{"compound": "Nb4V2C3", "space_group": "#12", "method": "r2SCAN", "unit-cell edge length a [Å]": 15.87, "unit-cell edge length b [Å]": 3.058, "unit-cell parameter c [Å]": 4.863, "lattice angle β of the conventional cell [degrees]": 90.83}
{"compound": "CdCl2", "space_group": "#12", "system": "In at the Cd position (In(Cd)), 1 in 12", "method": "PBE+D3(BJ)", "unit-cell edge length a [Å]": 6.714, "unit-cell edge length b [Å]": 3.876, "unit-cell parameter c [Å]": 6.241, "average distance from the impurity site to the 6 nearest atoms [Å]": 2.769, "relative change in volume per atom [%]": 1.018}
{"compound": "HfPtS2Se2", "space_group": "#6", "system": "Br at the Se position (Br(Se)) (next to 2 Hf and 1 Pt), 1 in 8", "method": "r²SCAN+D3(BJ)", "unit-cell edge length a [Å]": 5.988, "unit-cell edge length b [Å]": 3.653, "unit-cell parameter c [Å]": 6.030, "average distance from the impurity site to the 3 nearest atoms [Å]": 2.846, "relative change in volume per atom [%]": 0.757}
{"compound": "HfTa2Si6", "space_group": "C222", "method": "PBEsol", "unit-cell edge length a [Å]": 4.826, "unit-cell edge length b [Å]": 8.308, "unit-cell parameter c [Å]": 6.647, "volumetric mass density [g/cm^3]": 8.834, "mean nearest-neighbour distance [Å]": 2.590, "minimum atomic pair distance r_min [Å]": 2.562}
{"compound": "wurtzite InN", "system": "C at the N position (C(N)), 1 in 18", "method": "PBEsol", "unit-cell edge length a [Å]": 3.531, "unit-cell parameter c [Å]": 5.728, "average distance from the impurity site to the 4 nearest atoms [Å]": 2.160, "relative change in volume per atom [%]": 0.448}
{"compound": "SiSn", "space_group": "P3m1", "system": "Bi substituting for Sn (site 1 of 3), 1 in 12", "method": "PBE", "unit-cell edge length a [Å]": 4.285, "unit-cell parameter c [Å]": 10.66, "average distance from the impurity site to the 4 nearest atoms [Å]": 2.749, "relative change in volume per atom [%]": 1.438}
{"compound": "HfZrTi2O8", "space_group": "Pm", "system": "Nb substituting for Ti (site 2 of 2), 1 in 4", "method": "PBEsol", "unit-cell edge length a [Å]": 6.239, "unit-cell edge length b [Å]": 3.912, "unit-cell parameter c [Å]": 9.294, "average distance from the impurity site to the 5 nearest atoms [Å]": 1.946, "relative change in volume per atom [%]": 1.716}
{"compound": "Sc4AlN5", "space_group": "#166", "system": "Si at the N position (Si(N)) (site 3 of 3), 1 in 20", "method": "PBEsol", "unit-cell edge length a [Å]": 3.130, "unit-cell parameter c [Å]": 38.60, "average distance from the impurity site to the 6 nearest atoms [Å]": 2.413, "relative change in volume per atom [%]": 3.221}